Computed values

Calculations on BiCl2F (P4/mmm) with PBEsol (remark: doubtful: the cell and its end members may not have kept one structure) yield an alloy formation enthalpy from the Pm$\bar{3}$m parent compounds BiF$_3$ and BiCl$_3$ of 2.268 meV atom⁻¹.